{"formula": "LiPtAl2(111) surface", "sg": "Fm-3m", "xc": "DFT (r2SCAN)", "E_vac − E_F [eV]": 3.35}
{"formula": "BiSb3Te6", "sg": "C2/m", "xc": "AMSET without the carriers' screening of phonons (r2SCAN's bands fitted to HSE06's, with spin-orbit coupling)", "AMSET thermopower at 600 K for 10¹⁹ cm⁻³ hole doping [μV K⁻¹]": 211, "hole POP scattering rate at 600 K (undoped crystal) [per ps]": 59.2, "POP share of the total hole scattering rate at 600 K (pure crystal) [%]": 76, "AMSET electrical conductivity at 600 K for a hole concentration of 10¹⁹ cm⁻³ [S/cm]": 234}
{"formula": "TiSn2O6", "sg": "P42/mnm", "xc": "DD-r2SCANH with spin-orbit coupling", "computed band gap [eV]": 4.20}
{"formula": "Mg2PN3", "sg": "Cmc21", "xc": "DFT (r2SCAN)", "crystallographic density D_x [g/cm^3]": 3.12, "energy above the convex hull of competing phases [meV/atom]": -244, "E_coh [eV atom⁻¹]": 4.65}
{"formula": "Cs3Mo2N5(01-12) surface", "sg": "R-3c", "xc": "DFT (r2SCAN)", "remark": "may be polar", "specific surface energy [J/m^2]": 0.69}
{"formula": "kesterite Ag2FeSnS4", "xc": "DFT (r2SCAN)", "crystallographic density D_x [g/cm^3]": 4.69, "energy above the convex hull of competing phases [meV/atom]": 14, "E_coh [eV atom⁻¹]": 3.58, "observed": "Ag2FeSnS4 (hocartite, tetragonal, I-42m): density 4.77 g/cm³"}
{"formula": "AcAs", "sg": "Fm-3m", "xc": "hybrid DFT (HSE06)", "computed band gap [eV]": 0.42}
{"formula": "Yb2HfO4", "sg": "Pbam", "xc": "hybrid DFT (HSE06)", "computed band gap [eV]": 1.34}
{"formula": "Ga3AlAs4(11-21) surface", "sg": "P3m1", "xc": "r2SCAN+rVV10", "remark": "may be polar", "specific surface energy [J/m^2]": 0.99}
{"formula": "BiAsO4", "sg": "I41/amd", "xc": "Slack's formula on r2SCAN's elastic constants", "Slack-model lattice thermal conductivity κ_L at 300 K [W m-1 K-1]": 1.4}
{"formula": "ScBr2Cl", "sg": "C2/m", "case": "(100) surface", "xc": "r2SCAN+rVV10", "specific surface energy [J/m^2]": 0.10}
{"formula": "CsErO2", "sg": "I-42d", "xc": "PBE0, of the electrons alone, at long wavelengths", "birefringence Δn": 0.024, "refractive index n": 1.719}
{"formula": "layered LiCrO2", "sg": "R-3m", "xc": "r2SCAN+U", "computed band gap [eV]": 3.47}
{"formula": "Ga3SbP2", "sg": "Imm2", "xc": "hybrid DFT (HSE06)", "heat of formation [eV atom⁻¹]": -0.38}
{"formula": "YScSe2", "sg": "R3m", "xc": "DFT (r2SCAN)", "net spin moment [Bohr magnetons per atom]": 0.00}
{"formula": "Cd6InSb4I3(210) surface", "sg": "Fm-3m", "xc": "r2SCAN+rVV10", "specific surface energy [J/m^2]": 0.23}
{"formula": "InGaP2", "sg": "Pna21", "xc": "DFT (r2SCAN)", "shear modulus μ [GPa]": 44, "elastic modulus [GPa]": 110}
{"formula": "Ni2Cu2H3", "sg": "Cmmm", "case": "spin-orbit: if heavy", "xc": "DFT (r2SCAN)", "Allen–Dynes logarithmic average frequency [meV]": 42.7, "r2SCAN London penetration depth λ_L in the clean limit, including any SOC correction [nm]": 44, "coherence length ξ of the defect-free superconductor from r2SCAN, with any correction for spin-orbit interaction [nm]": 1322, "r2SCAN Fermi-surface spread of the superconducting gap Δ_k, including any spin-orbit correction [%]": 133, "r2SCAN λ⟨ω²⟩ with spin-orbit correction where applied [meV²]": 1509}
{"formula": "CaSb2S4(102) surface", "sg": "Pnma", "xc": "r2SCAN+rVV10", "specific surface energy [J/m^2]": 0.39}
{"formula": "Li2Ag4Te3", "sg": "P-3m1", "xc": "r2SCAN+D4", "crystallographic density D_x [g/cm^3]": 6.44}
{"formula": "LiGaGeSi4As2", "sg": "P3m1", "xc": "hybrid DFT (HSE06)", "computed minimum vertical gap between the valence and conduction bands [eV]": 0.30}
{"formula": "pyrite-type magnesium ditelluride", "sg": "Pa-3", "xc": "hybrid DFT (HSE06)", "computed band gap [eV]": 1.87}
{"formula": "Ba2HfTaO6", "sg": "Fm-3m", "xc": "DFT (r2SCAN)", "V/N [Å³ per atom]": 14.1}
{"formula": "AlSi2P", "sg": "R3m", "xc": "DD-r2SCANH", "DD-r²SCANH direct–fundamental gap difference E_g,dir − E_g [eV]": 0.83}